DFT results

Calculations on an O atom (bonded to 3 In; 3.10 Å from the defect) at an O vacancy holding one H (charge -1; as H on metal; the missing O was bonded to 4 In; nearest metals In at 1.9 Å, In at 1.9 Å, In at 2.2 Å, In at 2.7 Å and In at 3.9 Å) in amorphous In-Ga-Zn oxide (In:Ga:Zn = 4:1:1) with HSE06 on r2SCAN geometries (remark: such values missed their lab check; a learned potential made the glass; it may ionize in a larger cell; metals trap two of the electrons, and in HSE06 such forms are almost never as stable as charge +1) yield a nuclear quadrupole coupling constant C_Q of ¹⁷O of 5.44 MHz.